Computed values

monoclinic La2FeMoO6 (P21/c, #14) by r2SCAN+U → cell volume per atom 12.9 Å³ per atom
cubic Zn2Pt3O8 (P4332, #212) by DFT-HSE06 → cell volume per atom 11.7 Å³ per atom
triclinic CaGeP2S6 (P1, #1) by DFT-r2SCAN → cell volume per atom 24.7 Å³ per atom
RbAuAl2Te4 (P1) by DFT-r2SCAN → cell volume per atom 37.9 Å³ per atom
monoclinic PtB5P7O26 (P2, #3) by DFT-r2SCAN → cell volume per atom 11.3 Å³ per atom
cubic Sc3MgO (Pm-3m, #221) by DFT-r2SCAN → cell volume per atom 18.0 Å³ per atom
monoclinic Ac2HPO2 (Cm, #8) by r2SCAN+D4 → cell volume per atom 19.2 Å³ per atom
orthorhombic Mg6NbO8 (Cmmm, #65) by DFT-r2SCAN → cell volume per atom 10.2 Å³ per atom
cubic Ni3GaB (Pm-3m, #221) by DFT-r2SCAN → cell volume per atom 10.8 Å³ per atom
triclinic KMo2O4 (P-1, #2) by DFT-HSE06 → cell volume per atom 13.8 Å³ per atom
rhombohedral NiRhO3 (R-3, #148) by r2SCAN+U → cell volume per atom 10.1 Å³ per atom
TiNb2B (Cmcm) by DFT-r2SCAN → cell volume per atom 14.3 Å³ per atom
tetragonal MgHgZn2S4 (I-42m, #121) by DFT-r2SCAN → cell volume per atom 21.8 Å³ per atom
hexagonal ordered ScTe0.5S0.5 (P63/mmc, #194) by DFT-r2SCAN → cell volume per atom 21.0 Å³ per atom
cubic Ag4Hf3S8 (P4332, #212) by DFT-r2SCAN → cell volume per atom 21.3 Å³ per atom
trigonal Mg2ZrS3 (P-3m1, #164) by r2SCAN+rVV10 → cell volume per atom 17.4 Å³ per atom
BePt3S4 (P42/mmc) by DFT-r2SCAN → cell volume per atom 17.7 Å³ per atom
rhombohedral Y2Fe3Co (R-3m, #166) by DFT-r2SCAN → cell volume per atom 16.4 Å³ per atom
rhombohedral Ti2Fe2Ir2ZnSi (R-3m, #166) by DFT-PBEsol → cell volume per atom 12.6 Å³ per atom
tetragonal TaV5Si2 (P-4m2, #115) by DFT-r2SCAN → cell volume per atom 13.5 Å³ per atom
triclinic RbTlCr2V6O16 (P1, #1) by r2SCAN+U → cell volume per atom 11.3 Å³ per atom
tetragonal Ba5Zr2Ti2WN10 (P4, #75) by r2SCAN+rVV10 → cell volume per atom 16.8 Å³ per atom
NiPdO2 (I4122) by r2SCAN+U → cell volume per atom 11.8 Å³ per atom
trigonal TiW2O6F3 (P3m1, #156) by DFT-PBEsol → cell volume per atom 14.2 Å³ per atom
orthorhombic MgCoIrS4 (Imma, #74) by DFT-r2SCAN → cell volume per atom 17.6 Å³ per atom
monoclinic BiSbSe3 (P2/m, #10) by r2SCAN+rVV10 → cell volume per atom 28.2 Å³ per atom
RaPbF6 (P21/c) by DFT-r2SCAN → cell volume per atom 15.4 Å³ per atom
trigonal MgZn2P2 (P-3m1, #164) by DFT-r2SCAN → cell volume per atom 17.3 Å³ per atom
CsZn2SiAs3 (P42/mmc) by DFT-r2SCAN → cell volume per atom 24.4 Å³ per atom
trigonal Zr4Al2C5 (P-3m1, #164) by DFT-r2SCAN → cell volume per atom 12.6 Å³ per atom
trigonal InSiS3 (P-31m, #162) by r2SCAN+rVV10 → cell volume per atom 21.9 Å³ per atom
hexagonal Li5Pd4Pt (P-6m2, #187) by DFT-r2SCAN → cell volume per atom 13.7 Å³ per atom